| compound | case | functional | remark | result |
|---|---|---|---|---|
| bare WC(0001), ending in W | ordered monolayer of the phosphonic acid C10H6F17O3P (R-PO(OH)2 → RPO3H* + ½ H2, R = 1H,1H,2H,2H-perfluorodecyl), 3.42 molecules per nm², 1 per cell | r2SCAN+rVV10 on rev-vdW-DF2 geometries | not checked against measurements | average reaction energy per adsorbate (uncoated surface and gas as reference, negative = favourable) -3.58 eV; bare-substrate work function 5.14 eV |
| adsorbate-free GaN(10-10) | ordered monolayer of the phosphonic acid C11H25O4P (R-PO(OH)2 → RPO3H* + H*, R = 11-hydroxyundecyl, H* on a surface anion), 3.04 × 10¹⁴ molecules/cm², 1 per cell | rev-vdW-DF2 | not checked against measurements; protons moved, so the layer isn't quite the equation's product | average reaction energy per adsorbate (uncoated surface and gas as reference, negative = favourable) -6.02 eV; ΔE_rxn per unit area (vs uncoated surface + gas, negative if exothermic) -18.3 eV/nm² |
| adsorbate-free NiAl(110) | ordered monolayer of the thiol C6H5F9S (R-SH → RS* + ½ H2, R = 1H,1H,2H,2H-perfluorohexyl), 3.46 × 10¹⁴ molecules/cm², 2 per cell | r2SCAN+rVV10 on rev-vdW-DF2 geometries | not checked against measurements | average reaction energy per adsorbate (uncoated surface and gas as reference, negative = favourable) -1.79 eV; bare-substrate work function 4.88 eV |
| bare TiO2(110) in the rutile structure | ordered monolayer of the carboxylic acid C12H24O3 (R-COOH → RCOO* + H*, R = 11-hydroxyundecyl, H* on a surface anion), 2.61 × 10¹⁴ molecules/cm², 1 per cell | BEEF-vdW on rev-vdW-DF2 geometries | not checked against measurements; sensitive to the slab's thickness | average reaction energy per adsorbate (uncoated surface and gas as reference, negative = favourable) -1.98 eV |